DFT results

Compound, Theory, Remark, Activation energy E_a (reference: reactants adsorbed separately) [eV]
"conversion of the ring substituent C(C)(CH2) to C(C)(CH) in adsorbed cyclo[C(C(C)(CH2))CCC(CH3)(O)CHCH] by O*, with formation of OH*, on Ru(10-11)", rev-vdW-DF2, this method missed its lab check, 1.80
reaction Rh(C2H4)2(Cp)* + H* → Rh(C2H4)2* + CpH* on Rh(111), RPBE//rev-vdW-DF2, "only an estimate, as no saddle converged", 0.64